DFT results

- rhombohedral CoO8I2 (R-3, no. 148): rev-vdW-DF2 largest spin moment on one atom 0.069 μB
- TiMoGe2Si2 (C2): DFT (LDA) density of states within about 0.4 eV of the Fermi level 0.401 states/eV per atom
- rhombohedral LaAgF4 (11-20) surface (R-3m, no. 166), 8.3 Å film: DFT (PBEsol) electron affinity 2.85 eV
- rhombohedral YSc2InN4 (R3m, no. 160), neutral yttrium-on-scandium antisite defect (site 1 of 2), 32-atom cell, from the pure elements: PET-OMat-S+D3(BJ) (machine-learned potential) defect formation energy 0.47 eV
- 2H-SiC (P63mc), B substituting for C, under +1.5% of biaxial strain in the (0001) plane, 1 in 18: DFT (PBE) lattice constant a 3.136 Å, lattice constant c 5.107 Å, mean distance from the doped site to its 4 nearest neighbours 1.961 Å, change in volume per atom 0.713 %
- BiSbTe3 (C2/m): PBE+D3(BJ) lattice constant a 20.23 Å, lattice constant b 4.328 Å, lattice constant c 7.510 Å, density 7.264 g/cm³, mean distance to the nearest neighbour 3.048 Å, β of the conventional cell 97.01 °
- rhombohedral KCrS2 (R-3m, no. 166), neutral interstitial sulfur, 28-atom cell: optB88-vdW net spin moment of the cell 21 μB, largest spin moment on one atom 2.942 μB
- monoclinic Hf2ZrS3Se3 (Cm, no. 8): DFT (LDA) calculated band gap 0.32 eV
- hexagonal Ge3Si3N8 (P-6, no. 174), neutral silicon-on-nitrogen antisite defect (next to 2 Ge and 1 Si), 28-atom cell: DFT (PBEsol) calculated widest gap near the Fermi level 2.058 eV, calculated gap between filled and empty levels 0.000 eV
- orthorhombic Si2CGe (Pmn21, no. 31): DFT (PBEsol) density of states within about 0.4 eV of the Fermi level 0.135 states/eV per atom
- Ti2S3Se (Cm), sheet, 2 layers: PBE+D3(BJ) (remark: doubtful) electron affinity 5.85 eV
- InN, neutral indium vacancy, 36-atom cell: WC calculated gap between filled and empty levels 0.018 eV
- orthorhombic Sn3Se2Te (Immm, no. 71): DFT (PBE) energy of formation -0.36 eV/atom
- monoclinic ScInN2 (P2/m, no. 10): PET-OMat-S (machine-learned potential) bulk modulus 178 GPa
- rhombohedral PbSi4C5 (R3m, no. 160), nitrogen dopant on a carbon site (site 3 of 5), 1 in 15: revTPSS (remark: doubtful) net spin moment of the cell 0.112 μB, largest spin moment on one atom 0.015 μB
- beta-Ag2Te (001) surface (P21/c, no. 14), 7.7 Å film: DFT (PBE) surface energy 0.06 J/m2
- rhombohedral AgAl (11-20) surface (R-3m, no. 166), 5.8 Å film: DFT (PBEsol) surface energy 1.02 J/m2
- InGaAl2O6 (R3), neutral Al vacancy (site 1 of 2), 40-atom cell: DFT (PBEsol) net spin moment of the cell 3 μB, largest spin moment on one atom 0.339 μB
- PbHfO3 (Pnma), (001) surface, 8.7 Å film: DFT (LDA) electron affinity 3.67 eV
- KCl (001) surface, 18.7 Å film: AM05 (remark: doubtful) electron affinity 2.27 eV; vs measured: KCl (Fm-3m): electron affinity = 0.38 eV (single crystal, additively coloured crystal with K colloids, 300-450 C, assuming metal work function 2.2 eV, electronic conductivity temperature dependence)
- IrRuSe4 (P21/c): WC (remark: doubtful) density of states within about 0.4 eV of the Fermi level 0.476 states/eV per atom
- cubic BaSrNiAsO6 (F-43m, no. 216), neutral barium vacancy, 40-atom cell, from the pure elements: DFT (LDA) (remark: doubtful: it includes the strain energy of another functional's geometry) defect formation energy 10.17 eV
- monoclinic Mg2BrCl3 (C2/m, no. 12), ultrathin sheet, 1 layer: hybrid DFT (HSE06) calculated smallest direct gap 6.916 eV
- rhombohedral Ga2Al3As5 (11-20) surface (R3m, no. 160), 6.1 Å film: DFT (PBE) electron affinity 4.89 eV